Calculated properties

orthorhombic PtAgAu₁₄ (#38) by DFT (r2SCAN) => cell volume per atom 17.4 Å^3/atom
monoclinic SmHoCl₃ (#12) by r2SCAN+rVV10 shifted to the HSE06 gap => refractive index at 589 nm in a direction 11° from the a axis 1.87, n at 589 nm along the indicatrix axis 38° from the crystallographic c axis 2.78, real part of the refractive index for E ∥ b at 589 nm 3.82
Y4Ru3Cu (P4/mmm) by DFT (r2SCAN) => real part of the relative permittivity at 633 nm -3.7, ε2 at 633 nm 16
tetragonal LaIr₂SnP (#129) by DFT (r2SCAN) => P-site Vzz -1.93 ×10²¹ V/m², asymmetry parameter of the electric field gradient at P 0.00
hexagonal Ce₆Pd₁₂In₅ (#193) by DFT (r2SCAN) => magnetization M 0.08 μB/atom
Ba3LaYS6 (R-3c) by r2SCAN+rVV10 => S 3p orbital occupancy per atom 5.1, normalized first moment of the occupied S 3p projected density of states about the VBM -1.28 eV
double perovskite Sr₂AlTaO₆ by DFT (r2SCAN) => average Bader charge of Sr 1.62 e, average Bader charge of Al 2.60 e, average Bader charge of Ta 2.98 e, average Bader charge of O -1.47 e
monoclinic Tl₅YTe₄ (#12) by r2SCAN+rVV10 => E_f -0.66 eV per atom
orthorhombic SrAg₂TiS₄ (#23) by DFT (r2SCAN) => hole effective mass along [001] 0.21 m₀, effective hole mass parallel to a 0.42 m₀, mh* along b 0.51 m₀
rhombohedral CaBi₂SnO₆ (#146) by DFT (r2SCAN) => mean Ca Bader volume 11.5 Å^3, mean Bi Bader volume 19.6 Å^3, mean Sn Bader volume 10.4 Å^3, mean O Bader volume 14.5 Å^3
monoclinic ordered Sr₁.₅Ca₀.₅NCl (#8) by DFT (r2SCAN) => mean Sr Bader volume 18.6 Å^3, mean Ca Bader volume 14.0 Å^3, mean N Bader volume 22.3 Å^3, mean Cl Bader volume 30.9 Å^3
tetragonal Fe₂AuAl (#99) by DFT (r2SCAN) => D(EF) 0.34 per eV per atom
orthorhombic Ni₂In₂Ga (#71) by DFT (r2SCAN) => interband ε2 at 0.5 eV 20, interband ε2 at 0.75 eV 13, interband ε2 at 1 eV 14, interband ε2 at 1.25 eV 18, interband ε2 at 1.5 eV 18, interband ε2 at 2 eV 14
orthorhombic TlF₃ (#62) by DFT (r2SCAN) => conduction-band effective mass 0.32 m₀
monoclinic La₂PdScO₆ (#12) by DFT (r2SCAN) => hydrostatic pressure coefficient of the energy gap -6.6 meV/GPa, theoretical dE_g/d ln V 0.98 eV, theoretical volume deformation potential of the minimum direct band gap 0.66 eV, d ln M/d ln V 0.19, modulus of hydrostatic compression 148 GPa
tetragonal La₂Pt₃AlGe₄ (#115) by DFT (r2SCAN) => La-site Vzz 5.59 ×10²¹ V/m², asymmetry parameter of the electric field gradient at La 0.33, La quadrupolar coupling constant CQ (absolute value) 27.9 MHz, highest ν_NQR(La) 5.90 MHz, Al-site Vzz -2.00 ×10²¹ V/m², asymmetry parameter of the electric field gradient at Al 0.00